ZrSSe on PtSe<sub>2</sub> with the S plane at the interface (S-Zr-Se upward), AbC BcA stacking, stacking written from the bottom layer up, anion sites capitalized, lattice mismatch fully accommodated by strain / HSE06-D3(BJ) on r2SCAN+rVV10 geometries (remark: not checked against measurements; sensitive to the layer spacing, which this method didn't relax) / interlayer sliding energy measured from the AbC AbC registry: 32.92 meV per unit cell
single Na adatom on suspended graphene with one C vacancy, biaxially stretched by 4% / rev-vdW-DF2 on r2SCAN+rVV10 geometries (remark: not checked against measurements) / activation energy for penetration of the sheet from the site where it lands: 4.12 eV
TiC [Fm-3m, cubic], Pd substitutional on Ti / PBEsol on r2SCAN geometries (remark: not checked against measurements) / dissolution energy of Pd with elemental bulk Pd and Ti as reference states: 4.93 eV
gallium zinc oxide (amorphous, 1 Ga per 2 Zn), Zn atom (neighbours O at 1.89, 1.89, 2.13 and 2.14 Å; nearest metal Zn at 2.73 Å; 3.43 Å from the defect) at an O vacancy (charge +2; the missing O was bonded to 3 Zn; nearest metals Zn at 1.8 Å, Zn at 1.9 Å, Ga at 3.0 Å, Ga at 3.1 Å and Ga at 3.2 Å) / r2SCAN ΔSCF (remark: not checked against measurements; a learned potential made the glass; includes a lasting rearrangement of the glass; without the cell's charged background, about 0.2 eV higher per unit of positive charge) / ΔBE(Zn 2p) relative to the Zn mean in the defect-free film: 0.30 eV
dissociation of adsorbed CH<sub>3</sub>CH<sub>2</sub>OH into adsorbed CH<sub>3</sub>CH<sub>2</sub>O and H on CH<sub>3</sub>-precovered Ru(0001) (5.9 CH<sub>3</sub> per nm²), lateral cell area: 1.02 nm² / optB88-vdW//rev-vdW-DF2 (remark: the same calculation in rev-vdW-DF2 missed its lab check on clean surfaces' barriers; any barrier to entering the layer is left out) / transition-state level on the energy profile, with the gas-phase reactant as zero: -0.04 eV
clean TiN(100) surface, I atom (in I3Si; bonded to Si, and to Ti of the surface; one of 2 alike) of reacted SiI4 (split into I3Si (on Ti) and I (on Ti)), coverage 0.86 × 10¹⁴ cm⁻² / r2SCAN ΔSCF on r2SCAN+rVV10 geometries (remark: not checked against measurements; other products may be lower) / I 3d5/2 binding energy shift relative to I bonded to Si in gas-phase SiI<sub>4</sub> (work function of the adsorbate-free surface added): -3.54 eV / I 3d5/2 BE shift, initial-state part (adsorbate-free surface WF added, reference: I bonded to Si in gas-phase SiI<sub>4</sub>): -1.53 eV / I 3d5/2 BE shift due to final-state effects, referenced to I bound to Si in SiI<sub>4</sub> vapor (WF of the adsorbate-free surface added to the BE): -2.01 eV
reaction Ta((CH3)3CN)(HN(CH3)2)(N(CH3)2)(NH2)* → Ta((CH3)3CN)(N(CH3)2)(NH2)* + HN(CH3)2* on N-terminated ε-TaN(10-11) / optB88-vdW//rev-vdW-DF2 (remark: this method puts whole depositions too far uphill) / reaction energy with each species adsorbed separately: -1.23 eV
CO adsorbed on β-Si3N4(0001) with 6.0 Cl and 6.0 NH per nm², coverage 0.67 per nm², intact / ωB97M-V//r2SCAN+rVV10 (remark: not checked against measurements) / binding energy to the surface (negative if bound): -0.10 eV